1. InGaZnO4 (amorphous, quench rate = 270 K/ps), Ga atom (bonded to 4 O; 3.60 Å from the defect) at interstitial H (charge +1; as a hydroxyl; nearest metals Ga at 2.3 Å, Zn at 2.5 Å, Zn at 2.7 Å, In at 2.8 Å and In at 3.5 Å): LAK on r2SCAN geometries (remark: such values missed their lab check; a learned potential made the glass; includes a lasting rearrangement of the glass) C_Q(⁷¹Ga) 8.4 MHz